Simulation summary

Task: estimate the r2SCAN result for LuNbO4 (space group P2/c) (+1.5% biaxial strain in the (001) plane).
Answer: theoretical smallest direct gap 4.103 eV

Task: estimate the r2SCAN result for Sr₂PbTi₃O₉ (strontium lead titanium oxide) (space group P4/mmm, tetragonal) (+1% (001) biaxial strain, out-of-plane dimension fixed) (remark: doubtful).
Answer: hole mass (harmonic mean over directions) 1.478 m_e